Calculated properties

formula  case  functional  remark  result
MoF₅/SiHCl₃/H₂ thermal ALD of Mo₅Si₃ (dosed in that order) on Si-terminated Mo₅Si₃(110)  doses: 10 Pa for 2 s then 100 Pa for 10 s then 100 Pa for 10 s, with 5 s purges  a mean-field microkinetic model on rev-vdW-DF2 (worse than guessing on published processes)  this model missed its lab check; growth from the precursor alone may be false; saturation is unsure, as dense layers rebuild the surface; self-limited growth, off the film's composition  net number of Mo atoms deposited per unit area per cycle at 400 °C 0.21 atoms/nm²; net number of Si atoms deposited per unit area per cycle at 400 °C 0.00 atoms/nm²
Cl₂ on bare TiN(111) (Ti termination)  coverage 1.08 per nm², reacted: split into 2 × Cl (on Ti), 1 Cl-Cl bond opened  vdW-DF2  the same calculation in r2SCAN+rVV10 missed its lab check  adsorption energy with surface reaction, referenced to the gas-phase molecule (exothermic negative) -7.56 eV
gaseous S(OtBu)2⁺  doublet, cation of: bis(tert-butoxo)sulfur  ωB97X-D3(BJ)  -  S Hirshfeld charge 0.48 e; Hirshfeld charge on each tert-butoxo ligand 0.26 e; Hirshfeld spin population on the S atom 0.60; lowest Hirshfeld spin population on one tert-butoxo ligand 0.17; highest Hirshfeld spin population on one tert-butoxo ligand 0.23
AlN(10-10) slab whose top Al atoms each carry one NH₂ and whose top N atoms each carry one H  reaction N-AlMeCl* + N → N-AlCl(CH2)* + NH (hydrogen abstraction by a radical; following N-H* + AlMe2Cl → N-AlMeCl* + CH4; the grafted Al is bonded to one N and one NH2 of the surface), lateral cell size 0.93 nm²  r2SCAN+rVV10  not checked against measurements  E_rxn (non-interacting reactants to non-interacting products) 0.72 eV